Calculated properties

monolayer H-terminated Ge(111) (one H per top Ge atom) after uptake of a further 9.6 H atoms per nm², reaction H(g) → H(surface), 1.25 nm² cell | rev-vdW-DF2//r2SCAN+rVV10 (remark: r2SCAN+rVV10 missed its lab check on metals; a rebuilt layer, which a real surface needn't reach) | coverage-averaged reaction energy, 0 → this coverage -2.20 eV